MoTaAs2 [P-3m1], (10-10)-oriented surface, thickness t = 8.6 Å by r2SCAN+SOC -> calculated band gap 0.0 eV
TiHf2S4Se2 [C2/m] by HSE12s (remark: doubtful: the run may have ended in a false, metastable or unconverged electronic or spin state) -> calculated smallest direct gap 1.237 eV
CuCo2Hf3 [P4/mmm], (110)-oriented surface, thickness t = 6.7 Å by DFT-r2SCAN -> density of states within about 0.2 eV of the Fermi level 0.735 states/eV per atom
BaSr3Pd [I4mm] by DFT-r2SCAN -> volume 48 Å³ per atom